Simulation summary

- LaHgGa [P63/mmc], on the lattice of LaZnGa: DFT-PBEsol density of states within about 0.2 eV of the Fermi energy 0.783 states/eV per atom
- YHfFe2CGe2 [Cm], at 5 GPa: DFT (r2SCAN) density of states within about 0.2 eV of the Fermi energy 0.453 states/eV per atom